Calculated properties

crystal  system  method  remark  result
amorphous SiO2 with a methylated surface, used as a model of SiOCH, having 2.8 Si-CH3 and 1.4 OH per square nanometer  reaction O-[C4H12NSi]* + Hf(NMe2)4 → O-Hf(NMe2)3* + [C4H12NSi]NMe2 (Hf(NMe2)4 = tetrakis(dimethylamido)hafnium) at a full inhibitor layer of bis(dimethylamino)dimethylsilane (bound by SiMe2(NMe2)2 + H* → SiC4H12N* + C2H7N; 0.7 per nm²), in-plane cell area 1.45 nm²  ωB97M-V//r²SCAN+rVV10  not checked against measurements; one patch of a glass that a learned potential made; the slab may have a lower form  TS energy relative to separated reactants 1.05 eV; activation energy from the adsorbed state 1.98 eV; energy change of reaction from isolated reactants to adsorbed products -0.97 eV; energy of the separated products relative to the separated reactants -0.50 eV
clean (111) surface of copper  reaction HfI4 → HfI3* + I* at a full inhibitor layer of ethanol (bound by EtOH → C2H5O* + ½ H2; 4.7 per nm²), in-plane cell area 1.48 nm²  optB88-vdW//r²SCAN+rVV10  not checked against measurements; from a constrained structure, not a true saddle; includes a rearrangement of the surface; the inhibitors move aside, over an unknown barrier  TS energy relative to separated reactants -1.54 eV; ΔE‡ shift of the TS level by the inhibitor (inhibited − uninhibited, best site on each) 0.42 eV
a-Si3N4 with an areal density of 4.3 per nm² for NH2 and 4.3 per nm² for NH  reaction [C5H7O2]* + WF6 → F* + [C5H7O2]WF5 at a full inhibitor layer of acetylacetone (enol) (bound by Hacac + NH2* → C5H7O2* + NH3; 3.4 per nm²), less one molecule per cell,, in-plane cell area 1.16 nm²  optB88-vdW//r²SCAN+rVV10  not checked against measurements; from a constrained structure, not a true saddle; its edge-sharing tetrahedra may be unusually reactive; one patch of a glass that a learned potential made; the slab has a lower form  TS energy relative to separated reactants 1.97 eV; activation energy from the adsorbed state 2.57 eV
bare Ru(0001)  reaction Ru(EtCp)2 → C14H17Ru* + H* (by C-H scission; Ru(EtCp)2 = bis(ethylcyclopentadienyl)ruthenium) at a full inhibitor layer of methoxytrimethylsilane (bound by SiMe3(OMe) → SiC4H11O* + ½ H2; 2.5 per nm²), less one molecule per cell,, 1.57 nm² cell  rev-vdW-DF2//r²SCAN+rVV10  not checked against measurements; a higher saddle may lie on the way  TS energy relative to separated reactants 0.14 eV; activation energy from the adsorbed state 0.92 eV; ΔE‡ shift of the TS level by the inhibitor (inhibited − uninhibited, best site on each) 1.97 eV
amorphous HfO2 surface bearing 6.7 OH groups per nm²  reaction O-H* + Hf(NEtMe)4 → O-Hf(NEtMe)3* + HNEtMe (Hf(NEtMe)4 = tetrakis(ethylmethylamido)hafnium) at a full inhibitor layer of acetic acid (bound by AcOH + OH* → C2H3O2* + H2O; 6.7 per nm²), less one molecule per cell,, in-plane cell area 1.19 nm²  ωB97M-V//r²SCAN+rVV10  not checked against measurements; a surface atom is drawn up, over an unknown barrier; from a constrained structure, not a true saddle; one patch of a glass that a learned potential made; the true top may be higher  TS energy relative to separated reactants -0.12 eV; ΔE‡ shift of the TS level by the inhibitor (inhibited − uninhibited, best site on each) 2.13 eV
clean (110) surface of tungsten  reaction Zr(NMe2)4 → Zr(NMe2)3* + NMe2* (Zr(NMe2)4 = tetrakis(dimethylamido)zirconium) at a full inhibitor layer of acetic acid (bound by AcOH → C2H3O2* + ½ H2; 7.4 per nm²), in-plane cell area 1.48 nm²  r²SCAN+rVV10  not checked against measurements; from a constrained structure, not a true saddle; the inhibitors move aside, over an unknown barrier  TS energy relative to separated reactants 5.47 eV; activation energy from the adsorbed state 6.08 eV; ΔE‡ shift of the TS level by the inhibitor (inhibited − uninhibited, best site on each) 9.18 eV
bare Mo(110)  reaction Mo(NtBu)2(NMe2)2 → Mo(NtBu)2(NMe2)* + NMe2* (Mo(NtBu)2(NMe2)2 = bis(tert-butylimido)bis(dimethylamido)molybdenum) at a full inhibitor layer of trimethoxy(propyl)silane (bound by Si(nPr)(OMe)3 → SiC5H13O2* + CH2O* + ½ H2; 2.0 per nm²), less one molecule per cell,, 1.54 nm² cell  r²SCAN+rVV10  not checked against measurements; from a constrained structure, not a true saddle; the inhibitors move aside, over an unknown barrier; the top may be a constrained point on the way into the layer  TS energy relative to separated reactants 0.80 eV; ΔE‡ shift of the TS level by the inhibitor (inhibited − uninhibited, best site on each) 5.46 eV
amorphous Al2O3 surface bearing 7.2 OH groups per nm²  reaction [C4H12NSi]* + Mo(PhEt)2 → [C4H12NSi]Mo(PhEt)* + PhEt (Mo(PhEt)2 = bis(ethylbenzene)molybdenum) at a full inhibitor layer of bis(dimethylamino)dimethylsilane (bound by SiMe2(NMe2)2 + H* → SiC4H12N* + C2H7N; 1.8 per nm²), less one molecule per cell,, in-plane cell area 1.11 nm²  HSE06-D3(BJ)//r²SCAN+rVV10  not checked against measurements; from a constrained structure, not a true saddle; one patch of a glass that a learned potential made; the slab has a lower form  TS energy relative to separated reactants 1.91 eV